Calculations on LiSbHf2O6 [I-42m, tetragonal] with MACE-MPA-0 (machine-learned potential) (remark: without LO-TO splitting) yield a highest Γ-point phonon frequency of 802 cm-1. Calculations on ordered CaZr0.5Ti0.5O3 [P4/mmm, tetragonal] with SevenNet-l3i5 (machine-learned potential) (remark: without LO-TO splitting) yield a highest Γ-point phonon frequency of 832 cm-1. With DFT (PBE), we obtain for ordered Mg0.75Zn0.25O [Cm, monoclinic] (remark: without LO-TO splitting) a highest Γ-point phonon frequency of 531 cm-1. With MACE-MPA-0 (machine-learned potential), we obtain for titanium aluminide (TiAl) [P-6m2, hexagonal] (-3% (0001) biaxial strain) (remark: without LO-TO splitting) a highest Γ-point phonon frequency of 234 cm-1.